Simulation summary

When CF₄ on θ = 0.5 ML O (threefold hollows, 2×1) on W(110) (non-dissociative adsorption, θ = 0.88 nm⁻²) is calculated with r2SCAN+rVV10, the surface deformation energy is 0.00 eV, the E_def(adsorbate) is 0.00 eV, the interaction energy between the deformed adsorbate and the deformed surface is -0.26 eV, the nonlocal dispersion contribution to the adsorption energy is -0.19 eV, the ΔZPVE upon adsorption is 0.01 eV and the ω_max of the adsorbate (harmonic) is 1245 cm^-1.
We ran RPBE//rev-vdW-DF2 on the reaction Ni(iPr-amd)* → Ni(CH3CH(CH3)NC(CH2)NCH(CH3)CH3)* + H* on Ni/Si-terminated NiSi(111) (iPr-amd: N,N'-diisopropylacetamidinate) (remark: this method puts whole depositions too far uphill) and found that its reaction energy with each species adsorbed separately is 0.37 eV.